Computed values

r2SCAN meta-GGA gives the Mössbauer signal from 193Ir nuclei in Ir2PbO6 in P-31m a quadrupolar splitting for Ir of 0.78 mm/s, a main component V_zz of the EFG tensor at Ir of 5.06 ×10²¹ V/m² and an asymmetry parameter η of the Ir EFG tensor of 0.00.
r2SCAN meta-GGA predicts that the Mössbauer signal from 197Au nuclei in AuS in C2/c has a quadrupolar splitting for Au of -3.71 mm/s, a main component V_zz of the EFG tensor at Au of -31.6 ×10²¹ V/m² and an asymmetry parameter η of the Au EFG tensor of 0.82.
r2SCAN meta-GGA gives the 193Ir Mössbauer spectrum of La2Ir3Ge in R-3m a quadrupolar splitting for Ir of 3.14 mm/s, a main component V_zz of the EFG tensor at Ir of 18.9 ×10²¹ V/m² and an asymmetry parameter η of the Ir EFG tensor of 0.71.
r2SCAN meta-GGA gives the 193Ir Mössbauer spectrum of Y3MgRhIr2Zn2 in Amm2 a quadrupolar splitting for Ir of 2.81 mm/s, a main component V_zz of the EFG tensor at Ir of 17.8 ×10²¹ V/m² and an asymmetry parameter η of the Ir EFG tensor of 0.37.
r2SCAN meta-GGA gives the 197Au Mössbauer spectrum of Ag2AuF6 in C2/c a quadrupolar splitting for Au of -1.30 mm/s, a main component V_zz of the EFG tensor at Au of -11.6 ×10²¹ V/m² and an asymmetry parameter η of the Au EFG tensor of 0.58.
r2SCAN meta-GGA gives the 193Ir Mössbauer spectrum of La8IrAg2 in C2/m a quadrupolar splitting for Ir of 1.58 mm/s, a main component V_zz of the EFG tensor at Ir of 9.70 ×10²¹ V/m² and an asymmetry parameter η of the Ir EFG tensor of 0.60.
r2SCAN+rVV10 gives the Mössbauer signal from 197Au nuclei in Au2La6PN in P21/c a quadrupolar splitting for Au of 1.76 mm/s, a main component V_zz of the EFG tensor at Au of 14.6 ×10²¹ V/m² and an asymmetry parameter η of the Au EFG tensor of 0.93.
r2SCAN meta-GGA gives the 197Au Mössbauer spectrum of La2Pt3AuAs4 in P-4m2 a quadrupolar splitting for Au of -0.53 mm/s, a main component V_zz of the EFG tensor at Au of -5.01 ×10²¹ V/m² and an asymmetry parameter η of the Au EFG tensor of 0.00.
r2SCAN meta-GGA gives the Mössbauer signal from 197Au nuclei in Au2Y2La in P4/mbm a quadrupolar splitting for Au of -2.39 mm/s, a main component V_zz of the EFG tensor at Au of -22.1 ×10²¹ V/m² and an asymmetry parameter η of the Au EFG tensor of 0.33.
r2SCAN meta-GGA gives the Mössbauer signal from 193Ir nuclei in PdIrBa2Ge in P4/nmm a quadrupolar splitting for Ir of 0.11 mm/s, a main component V_zz of the EFG tensor at Ir of 0.73 ×10²¹ V/m² and an asymmetry parameter η of the Ir EFG tensor of 0.00.
r2SCAN meta-GGA gives the Mössbauer signal from 193Ir nuclei in IrLi3H6 in Pnma a quadrupolar splitting for Ir of 0.63 mm/s, a main component V_zz of the EFG tensor at Ir of 4.03 ×10²¹ V/m² and an asymmetry parameter η of the Ir EFG tensor of 0.29.
r2SCAN meta-GGA predicts that the Mössbauer signal from 197Au nuclei in AuPt2PdBa8 in P2/m has a quadrupolar splitting for Au of 1.25 mm/s, a main component V_zz of the EFG tensor at Au of 11.8 ×10²¹ V/m² and an asymmetry parameter η of the Au EFG tensor of 0.19.
r2SCAN+rVV10 predicts that the Mössbauer signal from 197Au nuclei in AuAsTe4 in C2/m has a quadrupolar splitting for Au of 0.23 mm/s, a main component V_zz of the EFG tensor at Au of 2.17 ×10²¹ V/m² and an asymmetry parameter η of the Au EFG tensor of 0.25.
r2SCAN meta-GGA predicts that the 197Au Mössbauer spectrum of NiAuIn2 in Imm2 has a quadrupolar splitting for Au of 1.52 mm/s, a main component V_zz of the EFG tensor at Au of 12.7 ×10²¹ V/m² and an asymmetry parameter η of the Au EFG tensor of 0.92.
r2SCAN meta-GGA predicts that the Mössbauer signal from 193Ir nuclei in IrCo5 in Cmmm has a quadrupolar splitting for Ir of 0.22 mm/s, a main component V_zz of the EFG tensor at Ir of 1.36 ×10²¹ V/m² and an asymmetry parameter η of the Ir EFG tensor of 0.48.
r2SCAN meta-GGA predicts that the Mössbauer signal from 197Au nuclei in Zn4AuCu2Pt in Pmm2 has a quadrupolar splitting for Au of -0.13 mm/s.
r2SCAN meta-GGA predicts that the Mössbauer signal from 193Ir nuclei in IrRuSrP2 in I-4m2 has a quadrupolar splitting for Ir of 2.30 mm/s, a main component V_zz of the EFG tensor at Ir of 14.9 ×10²¹ V/m² and an asymmetry parameter η of the Ir EFG tensor of 0.00.
r2SCAN meta-GGA predicts that the Mössbauer signal from 193Ir nuclei in IrNiSrGe2 in I-4m2 has a quadrupolar splitting for Ir of -1.12 mm/s, a main component V_zz of the EFG tensor at Ir of -7.23 ×10²¹ V/m² and an asymmetry parameter η of the Ir EFG tensor of 0.00.
r2SCAN meta-GGA predicts that the Mössbauer signal from 193Ir nuclei in IrBaH5 in Pna21 has a quadrupolar splitting for Ir of -4.42 mm/s, a main component V_zz of the EFG tensor at Ir of -28.4 ×10²¹ V/m² and an asymmetry parameter η of the Ir EFG tensor of 0.23.
r2SCAN meta-GGA gives the Mössbauer signal from 193Ir nuclei in CuIrY2 in P4/mmm a quadrupolar splitting for Ir of 0.13 mm/s, a main component V_zz of the EFG tensor at Ir of 0.81 ×10²¹ V/m² and an asymmetry parameter η of the Ir EFG tensor of 0.00.
r2SCAN meta-GGA gives the Mössbauer signal from 193Ir nuclei in IrLiNaCl6 in P-31c a quadrupolar splitting for Ir of 4.33 mm/s, a main component V_zz of the EFG tensor at Ir of 28.0 ×10²¹ V/m² and an asymmetry parameter η of the Ir EFG tensor of 0.00.
r2SCAN meta-GGA gives the Mössbauer signal from 193Ir nuclei in Pt5IrTi2 in Pbam a quadrupolar splitting for Ir of -0.84 mm/s, a main component V_zz of the EFG tensor at Ir of -5.45 ×10²¹ V/m² and an asymmetry parameter η of the Ir EFG tensor of 0.18.
r2SCAN meta-GGA predicts that the Mössbauer signal from 197Au nuclei in AuPd2Hf2 in Cmcm has a quadrupolar splitting for Au of -1.39 mm/s, a main component V_zz of the EFG tensor at Au of -13.1 ×10²¹ V/m² and an asymmetry parameter η of the Au EFG tensor of 0.07.
r2SCAN meta-GGA predicts that the 197Au Mössbauer spectrum of AuAlO2 in R-3m has a quadrupolar splitting for Au of -1.36 mm/s, a main component V_zz of the EFG tensor at Au of -12.8 ×10²¹ V/m² and an asymmetry parameter η of the Au EFG tensor of 0.00.